First-principles data

- Ge vacancy near the interface of pseudomorphic Si on Si0.75Ge0.25(001), 7.5 Å into the Si0.75Ge0.25 from interface 1, at a site bonded to 2 Ge + 2 Si: HSE06 (remark: one site in one model) total spin magnetization in charge state -2 0.00 Bohr magnetons, minimum Si–Si distance across the vacancy (q = -2) 2.62 Å
- S_O near the interface of monolayer WS<sub>2</sub> capped with amorphous HfO<sub>2</sub>, 6.0 Å into the amorphous HfO2 from interface 1, at a site bonded to 3 Hf: HSE06+D3(BJ) (remark: one site in one model) total spin magnetization in charge state +2 0.00 Bohr magnetons, length of the shortest bond formed by the S atom, with O, charge state +2 1.716 Å, IAO charge on the sulfur atom (q = +2) 0.05 e
- oxygen-vacancy–fluorine complex near the interface of o-HfO<sub>2</sub>(100) grown on a-SiO<sub>2</sub>, 0.7 Å into the orthorhombic HfO2 from interface 1: HSE06 (remark: one site in one model) total spin magnetization in charge state 0 1 Bohr magnetons, length of the shortest bond formed by the F atom, with Hf, charge state 0 2.103 Å, IAO charge on the fluorine atom (q = 0) -0.49 e, largest atomic Hirshfeld spin population, on Hf, charge state 0 0.28 Bohr magnetons
- H interstitial near the interface of SiO<sub>2</sub> on the (0001) and (000-1) faces of 4H-SiC, model 3, 2.4 Å into the amorphous SiO2 from interface 2, the C face, (000-1), of 4H-SiC against SiO2, bonded to 1 O at charge +1, bonded to 1 O at charge -1: HSE06 (remark: one site in one model; its rebonding leaves an atom further out short of a bond; involves a charge that breaks a bond of the interface's own; the H stays a proton, with its electrons on the stack's own atoms) total spin magnetization in charge state 0 1 Bohr magnetons, length of the shortest bond formed by the H atom, with O, charge state 0 0.962 Å, IAO charge on the hydrogen atom (q = 0) 0.40 e, largest atomic Hirshfeld spin population, on C, charge state 0 0.60 Bohr magnetons
- vacancy on the Si site with added H near the HfO<sub>2</sub>/Si(001) interface, 3.1 Å into the Si from interface 1, the upper (001) face of Si against HfO2: HSE06 (remark: one site in one model; the passivant doesn't stay bonded at the defect; its rebonding leaves an atom further out short of a bond; its depth differs with its charge) total spin magnetization in charge state +3 0.00 Bohr magnetons, length of the shortest bond formed by the H atom, with O, charge state +3 0.962 Å, IAO charge on the hydrogen atom (q = +3) 0.40 e
- an N vacancy near the interface of Si2N2O on Si(001), 3.3 Å into the amorphous Si2N2O from interface 1, at a site bonded to 3 Si: HSE06 (remark: one site in one model) total spin magnetization in charge state +1 0.00 Bohr magnetons, minimum Si–Si distance across the vacancy (q = +1) 2.70 Å
- single B atom on free-standing 1H-MoS<sub>2</sub> (monolayer), O_S substitutional defect on the upper face, at the transition state for passing through: HSE06-D3(BJ) on r2SCAN+rVV10 geometries (remark: bonds of the sheet break open) total spin magnetic moment 1 Bohr magnetons, theoretical Γ-point band gap (81-atom sheet supercell) 1.19 eV
- interstitial oxygen near the HfO<sub>2</sub>/Ge(001) heterointerface, 7.2 Å into the Ge from interface 2, the lower (001) face of Ge against HfO2, bonded to 2 Ge at charge 0: HSE06 (remark: one site in one model) total spin magnetization in charge state 0 0.00 Bohr magnetons, length of the shortest bond formed by the O atom, with Ge, charge state 0 1.769 Å, IAO charge on the oxygen atom (q = 0) -0.83 e
- Fe replacing Ga, plus added H, near the interface of an amorphous HfO<sub>2</sub> layer on amorphous InGaZnO<sub>4</sub>, 2.9 Å into the amorphous InGaZnO4 from interface 1: HSE06 (remark: one site in one model) total spin magnetization in charge state +1 5 Bohr magnetons, largest atomic Hirshfeld spin population, on Fe, charge state +1 4.18 Bohr magnetons
- an O vacancy with added NH near the interface of amorphous Al2O3 on amorphous InGaZnO4, 1.5 Å into the amorphous InGaZnO4 from interface 1: HSE06 (remark: one site in one model; the passivant doesn't stay bonded at the defect) total spin magnetization in charge state +6 0.00 Bohr magnetons
- O substituted for the threefold-coordinated As of a dangling bond backed by three Ga, near the HfO<sub>2</sub>/GaAs(110) interface, 1.1 Å into the GaAs from interface 2, the lower (110) face of GaAs against HfO2: HSE06 (remark: one site in one model; the defect moves or rebonds away from this site) total spin magnetization in charge state -2 0.00 Bohr magnetons, length of the shortest bond formed by the O atom, with Ga, charge state -2 1.934 Å, IAO charge on the oxygen atom (q = -2) -0.75 e
- Sc substituting for Hf near the a-HfO<sub>2</sub>/a-InGaZn<sub>4</sub>O<sub>7</sub> interface, 0.7 Å into the amorphous HfO2 from interface 1, at a site bonded to 5 O: HSE06 (remark: one site in one model) total spin magnetization in charge state -1 0.00 Bohr magnetons, length of the shortest bond formed by the Sc atom, with O, charge state -1 1.944 Å, IAO charge on the scandium atom (q = -1) 1.30 e